{"formula": "orthorhombic Rb2AgAuCl4", "sg": "#69", "xc": "r2SCAN+rVV10", "theoretical density [g cm⁻³]": 4.48, "energy above the convex hull of competing phases [meV/atom]": 46, "cohesive energy [eV/atom]": 3.12}
{"formula": "tetragonal NaFeN", "sg": "#129", "xc": "r2SCAN+rVV10", "net magnetic moment μ [Bohr magnetons per atom]": 0.00}
{"formula": "tetragonal AcNbO4", "sg": "#88", "xc": "DD-r2SCANH with spin-orbit coupling", "calculated band-gap energy [eV]": 7.22}
{"formula": "orthorhombic VOF", "sg": "#29", "xc": "r2SCAN+U", "largest atomic magnetic moment [μ_B]": 1.53, "magnetisation μ_0M [T]": 0.71, "energy of the lowest non-ferromagnetic order relative to the ferromagnetic state [meV per magnetic atom]": 2}